graphite (C) (P6₃/mmc), neutral vacancy (VC) (site 1 of 2), 36-atom supercell, referenced to the pure elements by LDA (remark: doubtful: it includes the strain energy of another functional's geometry) -> E_f 8.15 eV
ordered In₀.₂Ga₀.₈Sb (Cm), neutral Ga-on-Sb antisite (GaSb) (site 5 of 5), 30-atom supercell, referenced to the pure elements by PBE+D3(BJ) (remark: doubtful: it includes the strain energy of another functional's geometry) -> E_f 0.90 eV
Hf₃ZrCN₃ (R3m), neutral vacant Hf site (VHf) (site 2 of 3), 32-atom supercell, referenced to the pure elements by PBE -> E_f 2.20 eV
BaMg4Si3 (P4/mmm), neutral Si vacancy (8-fold site), 32-atom cell, from the pure elements by PBE+D4 (remark: doubtful: it includes the strain energy of another functional's geometry) -> E_f 1.92 eV
ordered In₀.₂Ga₀.₈P (Imm2), neutral vacant Ga site (VGa) (site 1 of 2), 30-atom supercell, referenced to the pure elements by MACE-MPA-0+D3(BJ) (machine-learned potential) -> E_f 2.77 eV
A15 Ti₃Ir, neutral Ti-on-Ir antisite (TiIr), 32-atom simulation cell, Ti-rich chemical potentials by LAK (remark: doubtful: it includes the strain energy of another functional's geometry) -> E_f 1.28 eV
intermetallic Hf₄Zr₃Sn (Pmm2), neutral vacant Zr site (VZr) (site 3 of 3), 32-atom supercell, referenced to the pure elements by MACE-MPA-0 (machine-learned potential) -> E_f 1.81 eV
ordered CuAl₀.₅Ga₀.₅O₂ (P-3m1), neutral Ga-on-Cu antisite (GaCu), 32-atom supercell, referenced to the pure elements by PBE (remark: doubtful: it includes the strain energy of another functional's geometry) -> E_f 0.49 eV
cubic AlAs, neutral vacant Al site (VAl), 32-atom simulation cell, Al-rich chemical potentials by LAK (remark: doubtful: it includes the strain energy of another functional's geometry) -> E_f 4.50 eV
Si₂GeN₄ (P1), neutral native Ge interstitial (Geᵢ), 28-atom supercell, referenced to the pure elements by r²SCAN+rVV10 (remark: doubtful: it includes the strain energy of another functional's geometry) -> E_f 4.86 eV
ordered Hf₀.₅Zr₀.₅MoSi (Pmc2₁), neutral Hf-on-Zr antisite (HfZr), 24-atom supercell, referenced to the pure elements by vdW-DF-cx (remark: doubtful: it includes the strain energy of another functional's geometry) -> E_f 0.11 eV
scandium gold germanide ScAuGe (P6₃mc), neutral Sc-on-Ge antisite (ScGe), 36-atom supercell, referenced to the pure elements by PET-OMat-S (machine-learned potential) -> E_f 1.75 eV
aluminum carbide Al₄C₃ (C2/m), neutral vacant C site (VC) (5-fold site), Al-rich chemical potentials, 28 atoms per supercell, biaxial ε∥ = +1.2% in (11-20) by MACE-MPA-0 (machine-learned potential) -> E_f 0.78 eV
Nb₂CAs MAX phase, neutral vacant Nb site (VNb), 32-atom supercell, referenced to the pure elements by r2SCAN -> E_f 3.22 eV
ordered Hf₀.₂₅Ti₀.₂₅Zr₀.₅O₂ (I-42m), neutral Hf-on-Zr antisite (HfZr), 48-atom supercell, referenced to the pure elements by PBEsol -> E_f -0.07 eV
indium oxide In₂O₃ (Pbcn), neutral vacant O site (VO) (site 1 of 2), 40-atom simulation cell, O-rich chemical potentials by r2SCAN -> E_f 4.25 eV
TaNb2N3 (P-6m2), neutral Ta vacancy, 24-atom cell, from the pure elements by r2SCAN -> E_f 4.04 eV
HfN (I4/mmm), neutral H interstitial, under -1% of biaxial strain in the (001) plane, 32-atom cell, Hf-rich by PBE (remark: doubtful: it includes the strain energy of another functional's geometry) -> E_f 1.62 eV
theta-Al₂Cu, neutral vacant Al site (VAl), 24-atom simulation cell, Cu-rich chemical potentials by SevenNet-l3i5 (machine-learned potential) -> E_f 0.59 eV
ordered In₀.₅Al₀.₅As₀.₅P₀.₅ (P3m1), neutral P-on-Al antisite (PAl), 36-atom supercell, referenced to the pure elements by PBE -> E_f 2.47 eV
barium titanium oxide BaTiO₃ (Cmm2), neutral native Ti interstitial (Tiᵢ), referenced to the elemental phases, 30 atoms per supercell, biaxial ε∥ = +2.4% in (110) by r2SCAN (remark: doubtful: it includes the strain energy of another functional's geometry) -> E_f 3.10 eV
intermetallic Na₆TlBi (R-3m), neutral vacant Tl site (VTl), 32-atom supercell, referenced to the pure elements by PBEsol -> E_f 0.52 eV
titanium cadmium aluminum carbide Ti₄CdAlC₂ (P-6m2), neutral vacant Al site (VAl), 32-atom supercell, referenced to the pure elements by PBEsol -> E_f 2.99 eV
intermetallic TiTaRe₂ (Fm-3m), neutral vacant Ti site (VTi), 32-atom supercell, referenced to the pure elements by PET-OMat-S (machine-learned potential) -> E_f 5.39 eV
Ti2HfCN2 (P3m1), neutral Hf vacancy, 24-atom cell, from the pure elements by PBEsol -> E_f 5.49 eV
ordered In₂S₂.₅Se₀.₅ (C2), neutral S-on-Se antisite (SSe), 40-atom supercell, referenced to the pure elements by PET-OMat-S (machine-learned potential) -> E_f -0.13 eV
Sb6Se2Te7 (C2/m), neutral Sb vacancy (site 2 of 2), 30-atom cell, from the pure elements by r²SCAN+D4 (remark: doubtful: it includes the strain energy of another functional's geometry) -> E_f 1.46 eV
Ta₂Mo₂CN₃ (P3m1), neutral vacant Mo site (VMo) (site 2 of 2), 32-atom supercell, referenced to the pure elements by LDA (remark: doubtful: it includes the strain energy of another functional's geometry) -> E_f 1.57 eV
MgPb3O4 (P4mm), neutral Pb vacancy (site 1 of 3), 32-atom cell, from the pure elements by LDA (remark: doubtful: it includes the strain energy of another functional's geometry) -> E_f 4.56 eV
ordered In₁.₅Al₁.₅N₂P (P3m1), neutral vacant In site (VIn) (site 2 of 3), 36-atom supercell, referenced to the pure elements by r2SCAN -> E_f -0.22 eV
chalcopyrite MgSiN₂, neutral vacant Si site (VSi), 32-atom supercell, referenced to the pure elements by MACE-MPA-0 (machine-learned potential) -> E_f 12.08 eV
zinc-blende GaP (F-43m), neutral Ga-on-P antisite (GaP), 32-atom simulation cell, P-rich chemical potentials by PET-OMat-S (machine-learned potential) -> E_f 3.35 eV